Simulation summary

InGaZnO4 (R3m) with La on 6.25% of the In sites (7.7×10²⁰ cm⁻³), crystal with Ga and Zn in separate layers, periodic array of neutral dopants, at the undoped r2SCAN lattice, no spin-orbit coupling
functional: DFT-r2SCAN
remark: not checked against measurements
relative conduction band velocity at EF assuming one electron per dopant (doped over undoped, with the dopant-array band-folding correction): 1.01
spectral weight retained by the unfolded CB at the energy that one electron per dopant would fill it to: 96 %
site-projected CB weight on La (at the filling level for 1 electron/dopant): 0.2 %
projection of the pristine host conduction band onto the atom the dopant replaces, at the Fermi energy assuming one electron per dopant: 1.8 %

BAs (F-43m) at a substitutional Sn doping level of 5.7×10²⁰ cm⁻³ (B-site dopant fraction x = 1.56%), periodic array of neutral dopants, at the undoped r2SCAN lattice, no spin-orbit coupling
functional: LAK on r2SCAN geometries
remark: not checked against measurements
zone-folding-corrected Fermi velocity ratio vF(doped)/vF(undoped band): 0.99
spectral weight of the unfolded band at the Fermi surface: 76 %
Sn-derived fraction of the band at the Fermi level EF: 5.6 %
percentage contribution of the replaced atom to the undoped band at the Fermi level: 0.7 %

In_Cd-doped wurtzite CdSe (P63mc, 1.39% of Cd sites, 2.4×10²⁰ cm⁻³), periodic array of neutral dopants, at the undoped r2SCAN+rVV10 lattice, no spin-orbit coupling
functional: DFT-r2SCAN
remark: not checked against measurements
zone-folding-corrected Fermi velocity ratio vF(doped)/vF(undoped band): 0.96
spectral weight of the unfolded band at the Fermi surface: 91 %
In-derived fraction of the band at the Fermi level EF: 6.2 %
percentage contribution of the replaced atom to the undoped band at the Fermi level: 0.7 %

Pmc21 MgZnO2 doped with 1.3×10^21 cm^-3 Sb on Zn sites (6.25% substitution), ordered alloy, periodic array of neutral dopants, at the undoped r2SCAN lattice, site symmetry m, no spin-orbit coupling
functional: LAK on r2SCAN geometries
remark: not checked against measurements; another form is close in energy, and other methods may prefer it; the mass is rough, as the band is strongly mixed
zone-folding-corrected Fermi velocity ratio vF(doped)/vF(undoped band): 0.77

CdTe (F-43m) at a substitutional P doping level of 4.5×10²⁰ cm⁻³ (Te-site dopant fraction x = 3.12%), periodic array of neutral dopants, at the undoped r2SCAN+rVV10 lattice, no spin-orbit coupling
functional: TASK on r2SCAN geometries
remark: not checked against measurements
zone-folding-corrected Fermi velocity ratio vF(doped)/vF(undoped band): 0.98
spectral weight of the unfolded band at the Fermi surface: 93 %
P-derived fraction of the band at the Fermi level EF: 5.1 %
percentage contribution of the replaced atom to the undoped band at the Fermi level: 2.6 %

CdTe (F-43m) with Sb on 6.25% of the Te sites (9.0×10²⁰ cm⁻³), periodic array of neutral dopants, at the undoped r2SCAN+rVV10 lattice, no spin-orbit coupling
functional: TASK on r2SCAN geometries
remark: not checked against measurements; the mass is rough, as the band is strongly mixed
zone-folding-corrected Fermi velocity ratio vF(doped)/vF(undoped band): 1.02

2H-MoS2 (P63/mmc) containing 2.3×10²¹ cm⁻³ substitutional Se_S defects (6.25% of S sites), bulk layered crystal, periodic array of neutral dopants, at the undoped r2SCAN+rVV10 lattice, no spin-orbit coupling
functional: LAK on r2SCAN+rVV10 geometries
remark: not checked against measurements
relative conduction band velocity at EF assuming one electron per dopant (doped over undoped, with the dopant-array band-folding correction): 1.04
spectral weight retained by the unfolded CB at the energy that one electron per dopant would fill it to: 98 %
site-projected CB weight on Se (at the filling level for 1 electron/dopant): 2.2 %
projection of the pristine host conduction band onto the atom the dopant replaces, at the Fermi energy assuming one electron per dopant: 1.8 %

substitutionally Re-doped HfS2 (P-3m1, 4.17% of Hf sites, 6.2×10²⁰ cm⁻³), bulk layered crystal, periodic array of neutral dopants, at the undoped r2SCAN+rVV10 lattice, no spin-orbit coupling
functional: r2SCAN on r2SCAN+rVV10 geometries
remark: not checked against measurements
relative conduction band velocity at EF assuming one electron per dopant (doped over undoped, with the dopant-array band-folding correction): 0.88
spectral weight retained by the unfolded CB at the energy that one electron per dopant would fill it to: 66 %
site-projected CB weight on Re (at the filling level for 1 electron/dopant): 19 %
projection of the pristine host conduction band onto the atom the dopant replaces, at the Fermi energy assuming one electron per dopant: 3.4 %

P-4m2 Si3Ge with 3.8×10²⁰ C atoms/cm³ occupying 1.04% of the Si positions, ordered alloy, periodic array of neutral dopants, site beside 4 Si, at the undoped r2SCAN lattice, site symmetry -42m, no spin-orbit coupling
functional: DFT-r2SCAN
remark: not checked against measurements; another form is close in energy, and other methods may prefer it
relative conduction band velocity at EF assuming one electron per dopant (doped over undoped, with the dopant-array band-folding correction): 1.02
spectral weight retained by the unfolded CB at the energy that one electron per dopant would fill it to: 96 %
site-projected CB weight on C (at the filling level for 1 electron/dopant): 0.1 %
projection of the pristine host conduction band onto the atom the dopant replaces, at the Fermi energy assuming one electron per dopant: 0.3 %

β-Ga2O3:Se (C2/m) with [Se] = 3.2×10²¹ cm⁻³ (5.56% of the O sites), periodic array of neutral dopants, site beside 3 Ga (1 of them tetrahedral), at the undoped r2SCAN lattice, no spin-orbit coupling
functional: HSE06 on r2SCAN geometries
remark: not checked against measurements
relative conduction band velocity at EF assuming one electron per dopant (doped over undoped, with the dopant-array band-folding correction): 0.99
spectral weight retained by the unfolded CB at the energy that one electron per dopant would fill it to: 88 %
site-projected CB weight on Se (at the filling level for 1 electron/dopant): 3.3 %
projection of the pristine host conduction band onto the atom the dopant replaces, at the Fermi energy assuming one electron per dopant: 3.2 %

AlAs (F-43m) at a substitutional S doping level of 6.8×10²⁰ cm⁻³ (As-site dopant fraction x = 3.12%), periodic array of neutral dopants, at the undoped r2SCAN lattice, no spin-orbit coupling
functional: LAK on r2SCAN geometries
remark: not checked against measurements
zone-folding-corrected Fermi velocity ratio vF(doped)/vF(undoped band): 0.98
spectral weight of the unfolded band at the Fermi surface: 92 %
S-derived fraction of the band at the Fermi level EF: 3.9 %
percentage contribution of the replaced atom to the undoped band at the Fermi level: 1.3 %

cubic SrTiO3:H (Pm-3m) with H_O on 1.23% of O sites, 6.2×10²⁰ cm⁻³, periodic array of neutral dopants, at the undoped r2SCAN lattice, no spin-orbit coupling
functional: DFT-r2SCAN
remark: not checked against measurements
zone-folding-corrected Fermi velocity ratio vF(doped)/vF(undoped band): 0.95
spectral weight of the unfolded band at the Fermi surface: 99 %
H-derived fraction of the band at the Fermi level EF: 0.0 %
percentage contribution of the replaced atom to the undoped band at the Fermi level: 0.0 %

heavily selenium-doped AlAs (F-43m, 1.4×10²¹ dopant atoms/cm³ on 6.25% of the arsenic sites), periodic array of neutral dopants, at the undoped r2SCAN lattice, no spin-orbit coupling
functional: LAK on r2SCAN geometries
remark: not checked against measurements
zone-folding-corrected Fermi velocity ratio vF(doped)/vF(undoped band): 1
spectral weight of the unfolded band at the Fermi surface: 97 %
Se-derived fraction of the band at the Fermi level EF: 4.3 %
percentage contribution of the replaced atom to the undoped band at the Fermi level: 2.2 %

rutile GeO2 (P42/mnm) doped with Si on 4.17% of the Ge sites (1.5×10²¹ cm⁻³), periodic array of neutral dopants, at the undoped r2SCAN lattice, no spin-orbit coupling
functional: LAK on r2SCAN geometries
remark: not checked against measurements
relative conduction band velocity at EF assuming one electron per dopant (doped over undoped, with the dopant-array band-folding correction): 0.99
spectral weight retained by the unfolded CB at the energy that one electron per dopant would fill it to: 99 %
site-projected CB weight on Si (at the filling level for 1 electron/dopant): 0.7 %
projection of the pristine host conduction band onto the atom the dopant replaces, at the Fermi energy assuming one electron per dopant: 2.4 %

AlAs (F-43m) at a substitutional C doping level of 3.4×10²⁰ cm⁻³ (Al-site dopant fraction x = 1.56%), periodic array of neutral dopants, at the undoped r2SCAN lattice, no spin-orbit coupling
functional: DFT-r2SCAN
remark: not checked against measurements
relative conduction band velocity at EF assuming one electron per dopant (doped over undoped, with the dopant-array band-folding correction): 0.87
spectral weight retained by the unfolded CB at the energy that one electron per dopant would fill it to: 82 %
site-projected CB weight on C (at the filling level for 1 electron/dopant): 7.6 %
projection of the pristine host conduction band onto the atom the dopant replaces, at the Fermi energy assuming one electron per dopant: 0.9 %

Pmc21 MgZnO2 doped with 1.3×10^21 cm^-3 Sn on Zn sites (6.25% substitution), ordered alloy, periodic array of neutral dopants, at the undoped r2SCAN lattice, no spin-orbit coupling
functional: LAK on r2SCAN geometries
remark: not checked against measurements
relative conduction band velocity at EF assuming one electron per dopant (doped over undoped, with the dopant-array band-folding correction): 0.90
spectral weight retained by the unfolded CB at the energy that one electron per dopant would fill it to: 74 %
site-projected CB weight on Sn (at the filling level for 1 electron/dopant): 6.1 %
projection of the pristine host conduction band onto the atom the dopant replaces, at the Fermi energy assuming one electron per dopant: 2.0 %